Computed values

Calculations on a C atom (in C3H7Cl2Si; bonded to 3 H and C) of reacted Si(nPr)Cl3 (split into C3H7Cl2Si (on O) and Cl (on Si)) on amorphous SiO<sub>2</sub> after drying, with 1.4 free OH/nm² and exposed, strained Si centers (0.69 nm⁻² coverage) with r²SCAN ΔSCF on r²SCAN+rVV10 geometries (remark: its lab check passed, but had no case like this; one small patch, and a learned potential made the glass; the surface is metastable, as it has a lower form; other products may be lower) yield a C 1s core ionization energy (relative to the vacuum level of the surface with no adsorbate, calibrated using one experimental peak) of 290.44 eV.